SevenNet-l3i5 (machine-learned potential) run on Ti2AgPtGa2 (P-6m2) finished: Voigt–Reuss–Hill shear modulus = 21.42 GPa, isotropic Young's modulus in the Voigt–Reuss–Hill (VRH) scheme = 60.98 GPa, elastic stiffness constant C11 = 196.4 GPa, elastic stiffness constant C12 = 168.0 GPa, elastic stiffness constant C13 = 97.41 GPa, elastic stiffness constant C33 = 139.5 GPa